Computed values

| Formula | Space group | Method | (ρλ)_avg over directions [10⁻¹⁶ Ω m²] | (ρλ)_ab [10⁻¹⁶ Ω m²] | c-axis resistivity–mean free path product [10⁻¹⁶ Ω m²] | ν$_H$ | Polycrystalline P-wave velocity [km s⁻¹] | S-wave velocity of the polycrystalline material [km s⁻¹] |
|---|---|---|---|---|---|---|---|---|
| W2CSi | P-6m2 | GGA-PBEsol | 15.22 | 19.21 | 10.75 | 0.254 | 6.275 | 3.604 |